[TM] europium orthovanadate in I41/a: magnetic moment = 1.00 μB/atom
[r²SCAN+rVV10+SOC] hafnium palladium silicide HfPdSi in P31m, Pd(Si)^× (next to 3 Hf and 6 Pd), 27-atom cell, from the pure elements: formation energy = 1.00 eV
[SOGGA] UWO4F4, freestanding sheet: highest zone-centre vibration of the computed cell = 1067 cm⁻¹
[PET-MAD-S 1.6 (machine-learned potential)] calcium zirconium phosphide CaZrP2 in R-3m, Ti(Zr), 1 in 7: substitution energy = 1.04 eV
[rVV10] HfZrPtSe6 in P3m1, Sb substituting for Se (site 6 of 6), 1 in 24: substitution energy = 0.64 eV
[DFT (LDA)] lanthanum silver fluoride LaAg5F8 in I-4m2, Cd(Ag) (site 2 of 2), 1 in 10: theoretical widest gap near the Fermi level = 0.415 eV, theoretical gap between filled and empty levels = 0.000 eV
[DFT-PBEsol] ScSbO4 in P21/c (remark: without LO-TO splitting): highest zone-center phonon = 745 cm-1
[BEEF-vdW] TaNb6C3N4 in Cm, B(i)^×, 42-atom cell: density of states within about 0.4 eV of the Fermi level = 0.375 states/eV per atom
[DFT-PBEsol] MgTiIrRh in F-43m, Ag substituting for Rh, 1 in 8: density of states within about 0.4 eV of the Fermi level = 0.379 states/eV per atom
[r²SCAN+rVV10] copper indium gallium oxide CuInGa4O8 in F-43m, Vac(O)^× (next to 3 Ga and 1 In), 28-atom cell: density of states within about 0.4 eV of the Fermi level = 0.364 states/eV per atom, net spin moment of the cell = 0.000 μB, largest spin moment on one atom = 0.000 μB
[DFT-HSE06] CsPSSe2 (110) surface in Immm, 5.7 Å film: surface energy = 0.05 J/m2
[optPBE-vdW] SrAgZn2In in Imm2, (100) surface, 6.5 Å film: density of states within about 0.2 eV of the Fermi level = 0.548 states/eV per atom